With LDA, we obtain for MnCoFe2Pd6Ni6 (I4mm) a density of electronic states g(E) within roughly 0.4 eV on either side of the Fermi level of 1.080 states/eV per atom, an electron spin polarization in an energy window around EF of -53.99 % and a max. atomic spin moment ms of 3.502 Bohr magnetons.
With rev-vdW-DF2, we obtain for Bi6SeS5Te3 (No. 8) a mixing energy relative to Bi2Se2Te and Bi2S2Te in the R-3m structure of 0.570 meV atom⁻¹.
With HSE06, we obtain for the (11-20) surface of BaCuSb (P63/mmc) (6.8 Å film) an ionization potential (IP) of 3.77 eV.
In the lab, HgS (phase not stated) shows an ionisation energy of 5.9 eV (photoelectric threshold). With SCAN+rVV10, we obtain for a (100)-oriented surface of mercuric sulfide (HgS) (No. 59) (d_slab = 4.2 Å) an ionization potential (IP) of 6.07 eV.